Simulation summary

- La5As3Te [P63/mcm, hexagonal]: r2SCAN crystallographic density Dx 6.69 g/cm³, E_compound − E_competing phases 271 meV/atom, cohesive energy 4.80 eV atom⁻¹, density of states at the Fermi level 0.81 per eV per atom